First-principles data

According to r2SCAN+SOC, a substitutional Ti impurity at the Y site (TiY) (site 2 of 2) in YSi₃ [I4/mmm] (12.5% Ti) has a density of electronic states g(E) within roughly 0.4 eV on either side of the Fermi level of 0.384 states/eV per atom.
According to r2SCAN, the (110) surface of NbAu2Ag [P4/mmm] (8.1 Å film) has a WF of 4.46 eV.
At the PBEsol level, HfTaN2 [P-3m1] shows a density of electronic states g(E) within roughly 0.4 eV on either side of the Fermi level of 0.411 states/eV per atom.
According to PBEsol, Y2PdGe [P21/m] has a density of electronic states g(E) within roughly 0.2 eV on either side of the Fermi level of 0.430 states/eV per atom, a Hill shear modulus of 42.35 GPa, an aggregate Young's modulus Y (VRH) of 109.5 GPa, a Poisson's ratio νH in the Hill approximation of 0.293, a longitudinal sound velocity vl (polycrystalline) of 4.659 km s⁻¹ and a speed of sound (shear waves, polycrystal) of 2.522 km s⁻¹.
At the HSE06 level, SrRhBi [P2₁/m] (remark: doubtful) shows a calculated direct band gap of 0.768 eV.
According to PBEsol+DMFT, a substitutional Cr impurity at the Mn site (CrMn) in Sr₂MnTe₂F₂ [P4̄m2] (1 in 4) has a highest long-lived on-site d-electron moment in the paramagnetic (PM) phase of 4.780 μB and a largest unscreened (instantaneous) d-shell local moment of 4.805 μB.
At the PBEsol level, a neutral Fe-on-Sc antisite (20-fold site) in ScFe3 [R-3m] (36-atom cell) shows a density of electronic states g(E) within roughly 0.4 eV on either side of the Fermi level of 0.998 states/eV per atom, an electron spin polarization in an energy window around EF of -3.83 %, a total spin magnetic moment of the cell of 42.8 μB and a maximum local spin moment of 3.028 μB.
According to SG4, θ-Al₂Cu has a density of electronic states g(E) within roughly 0.4 eV on either side of the Fermi level of 0.340 states/eV per atom.
According to r2SCAN, a substitutional Sr impurity at the Ba site (SrBa) (next to 2 Pt and 1 S) in Ba₈Pt₃S [R3̄m] (3.12% Sr) has a density of electronic states g(E) within roughly 0.4 eV on either side of the Fermi level of 0.714 states/eV per atom.
At the r2SCAN+D3(BJ) level, neutral antisite Ir on the Mg sublattice (IrMg) (next to 1 Cu, 2 Ir, 5 La and 4 Mg) in Mg₄La₂IrCu [Amm2] (24-atom cell) shows a density of electronic states g(E) within roughly 0.4 eV on either side of the Fermi level of 0.569 states/eV per atom.
At the r2SCAN level, Hf₂Mn₃Ga [R3̄m] shows a density of electronic states g(E) within roughly 0.4 eV on either side of the Fermi level of 0.933 states/eV per atom.
At the HSE06 level, the (110) surface of TiRhCu [I4mm] (4.4 Å film) shows a calculated bandgap energy of 0.00 eV.
According to LDA, a nanosheet of ZrReS₄ [C2/m] (1 layer) has a WF of 5.78 eV.
According to PET-OMat-S+D3(BJ) (machine-learned potential), Mo₂Se₃Te [C2/m] has an atomic volume of 20.9 Å^3/atom.
At the PET-OMat-S (machine-learned potential) level, a Pd₅Cu₄(110) slab [I4/mmm] (17.0 Å film) shows a surface energy of 1.50 J/m^2.
At the r2SCAN level, Bi substituting for Se in chalcopyrite CuBSe2 [I-42d] (5% Bi) shows a calculated largest energy gap near the Fermi level of 1.112 eV and a calculated energy separation between the highest filled and lowest empty states of 0.095 eV.
According to r2SCAN+D4+SOC, a nanosheet of AlAsSiS [P3m1] (2 layers) has a calculated bandgap energy of 1.29 eV.
According to PBEsol, Co₂PtNi₃ [C2/m] has a cell length a of 8.715 Å, a b lattice parameter of 5.032 Å and a unit cell dimension c of 6.828 Å.
At the r2SCAN+SOC level, the neutral Si vacancy (VSi) (site 3 of 5) in SnSi₅ [Cmc2₁] (36-atom cell, Sn-rich) (remark: doubtful: it includes the strain energy of another functional's geometry) shows an E_f of 3.44 eV.
According to HSE06, Ti₃Rh₂Pt₂ [C2/m] has a density of electronic states g(E) within roughly 0.2 eV on either side of the Fermi level of 0.483 states/eV per atom.
According to HISS, the (010) surface of SrSbO2Cl [P21/m] (12.5 Å film) has a calculated bandgap energy of 4.73 eV.
At the r2SCAN level, a Mg₂Zn₃S₃Te₂(112̄0) slab [R3m] (8.2 Å film) shows a calculated bandgap energy of 2.67 eV.
At the HISS level, a RbLi₂F₃(100) slab [Immm] (9.6 Å film) shows a calculated direct band gap of 8.537 eV.
According to r2SCANh, a substitutional Cd impurity at the Zn site (CdZn) (site 1 of 2) in Sr₂Zn₂As₃ [C2/m] (1 in 12) has a calculated largest energy gap near the Fermi level of 0.799 eV and a calculated energy separation between the highest filled and lowest empty states of 0.799 eV.
At the HSE12s level, a zircon GdVO₄(100) slab (7.2 Å film) shows an ionization energy of 8.62 eV.
According to BEEF-vdW, a Cs₂IrClBr₅(100) slab [I4mm] (7.4 Å film) has a net magnetization of 0.11 μB/atom.
According to HSE06, a (112̄0) thin film of NaAcTe₂ (about 9 Å thick ({110} on the underlying cubic axes), with La for the outermost Ac) has a calculated direct band gap of 2.326 eV.
According to BLYP, NbNi₉Si₂ [P4/mmm] has a density of electronic states g(E) within roughly 0.4 eV on either side of the Fermi level of 0.527 states/eV per atom.
According to HSE06, a substitutional As impurity at the O site (AsO) in hexagonal LiO [P6₃/mmc] (2.78% As) has a total spin magnetic moment of the cell of 1 μB and a maximum local spin moment of 0.348 μB.
According to AM05, the neutral Ta vacancy (VTa) in a sheet of NiTa₂S₆ (27-atom cell) has a density of electronic states g(E) within roughly 0.4 eV on either side of the Fermi level of 0.204 states/eV per atom.
At the PBEsol level, BeAg₂SiTeSe₃ [P1] shows an atomic volume of 23.1 Å^3/atom.
At the r2SCAN level, the (010) surface of Mg2LaPt [Cmcm] (15.5 Å film) shows a WF of 2.64 eV.